Calculated properties

## Sr2PtIn3Ga4 (space group P-4m2)
DFT (PBEsol) results
remark: doubtful
density of states within about 0.2 eV of the Fermi level: 0.340 states/eV per atom

## Pt10FeNi (space group No. 10)
PET-OMat-S (machine-learned potential) results
remark: not the ground state; without LO-TO splitting
highest zone-center phonon: 201 cm⁻¹

## Cd4Hg3S6Se (space group R3m)
PET-OMat-S+D3(BJ) (machine-learned potential) results
bulk modulus: 56 GPa

## H2Ca2O3 (space group No. 164)
HSE06 hybrid DFT results
calculated smallest direct gap: 5.663 eV
median energy of the optical transitions: 11.72 eV

## MnCoPd2Ni8 (space group No. 2), under biaxial strain of +2.4% in the (001) plane
HSE06 hybrid DFT results
density of states within about 0.4 eV of the Fermi level: 0.243 states/eV per atom
spin polarisation near the Fermi level: -13.86 %
largest spin moment on one atom: 4.059 μB

## MoPF6 (space group No. 148)
WC results
largest spin moment on one atom: 1.685 μB

## MoPd4Ag (space group No. 47), under biaxial strain of +2.4% in the (010) plane
SCAN results
density of states within about 0.2 eV of the Fermi level: 0.549 states/eV per atom

## SrO (space group No. 194), under biaxial strain of -1% in the (11-20) plane
rigid-ion Morse (force field) results
energy relative to the unstrained cell: 1.575 meV/atom
mean in-plane stress, positive in tension: -1.476 GPa

## La4PtZn2Pd (space group No. 25), in the unit cell of La4PtNi2Pd
r2SCAN+rVV10 results
density of states within about 0.2 eV of the Fermi level: 0.926 states/eV per atom

## FePdB2 (space group No. 74)
MACE-MPA-0 (machine-learned potential) results
remark: without LO-TO splitting
highest zone-center phonon: 592 cm⁻¹

## CrPt5P (space group No. 123), ferromagnetic alignment
DFT (PBEsol) results
volume: 14.8 Å³ per atom

## ZnHfO3 (space group No. 148)
r2SCAN meta-GGA results
volume: 11.5 Å³ per atom

## Fe3Cu4 (space group No. 146)
DFT (PBEsol) results
volume: 11.2 Å³ per atom

## Zr2CrRh (space group No. 65)
BEEF-vdW results
magnetic moment: 0.22 μB per atom

## C20H10Cl8O4 (space group No. 2)
r2SCAN+D3(BJ) results
remark: doubtful: it includes the strain energy of another functional's geometry
formation energy: -0.26 eV per atom

## Rh3PtCu3 (space group R3m)
PBEsol+DMFT results
largest lasting moment of a d shell in the paramagnet: 0.217 μB
largest instantaneous moment of a d shell: 1.288 μB
mass enhancement of the quasiparticles: 1.198

## TlC4O2F2 (space group P-1), +1.5% uniaxial strain along [010], other dimensions held
DFT (PBEsol) results
electron effective mass: 1.45 electron masses

## InFeTa2O8 (space group Cm)
HSE06 hybrid DFT results
magnetic moment: 0.42 μB per atom

## SnZnSe2 (space group No. 156), under 2 GPa
HSE06+D3(BJ) results
calculated band gap: 0.66 eV

## Co5Ni3Pt2 (space group No. 38)
HSE06 hybrid DFT results
remark: doubtful: it includes the strain energy of another functional's geometry
formation energy: -0.18 eV per atom

## Hg7Se5Te2 (space group No. 160), (0001) biaxial strain, ε∥ = +1.5%, ε⊥ = 0
Stillinger-Weber (force field) results
energy relative to the unstrained cell: 4.442 meV/atom
mean in-plane stress, positive in tension: 1.567 GPa

## WMo5 (space group No. 164)
PBEsol+DMFT results
calculated band gap: 0.00 eV

## Hf3TiN2 (space group No. 38)
r2SCAN meta-GGA results
lattice constant a: 3.193 Å
lattice constant b: 7.514 Å
lattice constant c: 7.272 Å
density: 11.64 g/cm³
mean distance to the nearest neighbour: 2.163 Å
shortest distance from Ti to its first shell of neighbours: 2.111 Å

## Co4Ni3Ir (space group P2/m)
vdW-DF2 results
remark: doubtful: it includes the strain energy of another functional's geometry
formation energy: 0.13 eV per atom